HISS gives the (0 1 0) Sc₂IrCoGa₄ surface [Amm2, #38] (d_slab = 4.1 Å) (remark: doubtful: it includes the strain energy of another functional's geometry) a surface energy γ of 1.82 J/m2.

r2SCAN+SOC gives the (1 0 0) ordered CdS₀.₆Se₀.₄ surface [Immm, #71] (d_slab = 7.7 Å) (remark: doubtful: it includes the strain energy of another functional's geometry) a surface energy γ of 0.62 J/m2.

SevenNet-0 (machine-learned potential) gives the (112̄0) Mg₄Pt₂InAl surface [P6̄m2, #187] (d_slab = 9.0 Å) a surface energy γ of 0.77 J/m2.

GGA-PBEsol gives the (1 0 0) SrCo₂Sb₂ surface [I4/mmm, #139] (d_slab = 8.6 Å) a surface energy γ of 1.00 J/m2.

SCAN+rVV10 predicts that the (1 1 0) MgRh₂Al surface [P4/mmm, #123] (d_slab = 4.2 Å) (remark: doubtful: it includes the strain energy of another functional's geometry) has a surface energy γ of 2.34 J/m2.

PET-MAD-S 1.6 (machine-learned potential) predicts that the (1 1 0) Ca₂AuBi surface [Fm3̄m, #225] (d_slab = 7.9 Å) has a surface energy γ of 0.58 J/m2.

r2SCAN+D3(BJ)-ATM gives the (0 1 0) CaLa₂ZrO₆ surface [P2₁/c, #14] (d_slab = 6.0 Å) a surface energy γ of 1.24 J/m2.

r2SCAN+SOC predicts that the (101̄0) HfSnS₂ surface [R3̄m, #166] (d_slab = 10.0 Å) (remark: doubtful: it includes the strain energy of another functional's geometry) has a surface energy γ of 0.91 J/m2.

r²SCAN predicts that the (0 0 1) YRu₄Sn₆ surface [I4̄2m, #121] (d_slab = 14.7 Å) has a surface energy γ of 1.53 J/m2.

GGA-PBEsol predicts that the (1 1 0) HgTl surface [Pm3̄m, #221] (d_slab = 13.3 Å) has a surface energy γ of 0.30 J/m2.

GGA-PBEsol gives the (1 1 0) LaYNi₂Ge₄ surface [Amm2, #38] (d_slab = 5.9 Å) a surface energy γ of 1.31 J/m2.

r2SCAN+SOC predicts that the (0 1 0) Ir₂Rh₃ surface [P2₁/m, #11] (d_slab = 7.6 Å) (remark: doubtful: it includes the strain energy of another functional's geometry) has a surface energy γ of 2.89 J/m2.